r²SCAN run on Na2UO4 (Pbam), (010) surface, ending in NaO over O finished: specific surface energy = 0.46 J/m²
r²SCAN run on K₂NaTlO₃ (P2₁/c), (001) face, terminated by 2 O, with NaTl beneath finished: specific surface energy = 0.47 J/m²
r²SCAN run on B11 ZrAg (P4/nmm), (100) surface, ending in ZrAg over ZrAg finished: specific surface energy = 1.76 J/m²
r²SCAN run on LaPdSn₂ (Cmcm), (010) face, Sn-terminated, with La beneath finished: specific surface energy = 1.17 J/m²
r2SCAN+rVV10 run on B2 thorium monotelluride, (110) face, ThTe-terminated, with ThTe beneath finished: specific surface energy = 1.11 J/m²
r²SCAN run on Y2PdAu (P21/m), (001) surface, ending in Y over Pd finished: specific surface energy = 1.35 J/m²
r²SCAN run on ZnCrN2 (Pna21), (100) surface, ending in ZnCrN2 over ZnCrN2 finished: specific surface energy = 1.35 J/m²
r²SCAN run on Ba₂MgMoO₆ (Fm3̄m), (110) face, terminated by 2 O, with Ba₂MgMoO₂ beneath finished: specific surface energy = 1.11 J/m²
r²SCAN run on SrZn₂N₂ (P3̄m1), (0001) face, Zn-terminated, with N beneath finished: specific surface energy = 1.07 J/m²
r²SCAN run on aluminium selenite (Al₂(SeO₃)₃) (P6₃/m), (112̄2) face, terminated by O (out of SeO), with 2 O (out of 3 O), SeO, 2 Al (out of Al₂SeO), SeO (out of Al₂SeO), O (out of 3 O), Se (out of SeO) and 3 O beneath finished: specific surface energy = 0.38 J/m²
r²SCAN run on Li₃Ba₂TaN₄ (C2/c), (001) face, Li-terminated, with BaN beneath finished: specific surface energy = 0.92 J/m²
r²SCAN run on Ti₃CO₂ (Fddd), (111) face, TiO-terminated, with O beneath finished: specific surface energy = 1.84 J/m²
r²SCAN run on BaSn (Cmcm), (110) face, Ba-terminated, with Sn beneath finished: specific surface energy = 0.70 J/m²
r²SCAN run on Ta₁₀Ga₆C (P3̄1m), (101̄1) face, Ta-terminated, with TaGa beneath finished: specific surface energy = 2.59 J/m²
r²SCAN run on Sc₄SiS₂ (Cmcm), (100) face, Sc₄SiS₂-terminated, with Sc₄SiS₂ beneath finished: specific surface energy = 1.59 J/m²
r2SCAN+rVV10 run on Pb9O4Br10 (P4/n), (110) surface, ending in half a plane of PbBr over Br finished: specific surface energy = 0.33 J/m²
r2SCAN+rVV10 run on ZrSe3 (P21/m), (10-1) surface, ending in half a plane of Se over Zr, half a plane of Se and Se finished: specific surface energy = 0.41 J/m²
r²SCAN run on Ba₅In₅O₁₂ (P1̄), (010) face, terminated by a half layer of InO, with BaO beneath finished: specific surface energy = 0.57 J/m²
r²SCAN run on TiSn₄O₁₀ (P1̄), (112) face, terminated by 5 O, with Ti₂Sn₈O₁₀ beneath finished: specific surface energy = 1.14 J/m²
r²SCAN run on SrHf₄(AsO₄)₆ (R3̄), (011̄2) face, As-terminated, with O beneath finished: specific surface energy = 1.46 J/m²
r²SCAN run on CaAu₂ (Imma), (101) face, Ca-terminated, with 2 Au beneath finished: specific surface energy = 0.99 J/m²
r²SCAN run on Ba2Ca2Ni3C5 (C2/m), (100) surface, ending in Ca over C finished: specific surface energy = 0.85 J/m²
r²SCAN run on ordered Mg₀.₅Zn₀.₅S (P4̄m2), (112) face, MgZnS₂-terminated, with MgZnS₂ beneath finished: specific surface energy = 0.60 J/m²
r²SCAN run on Sc₂SiS (Cmcm), (001) face, Sc₂SiS-terminated, with Sc₂SiS beneath finished: specific surface energy = 1.27 J/m²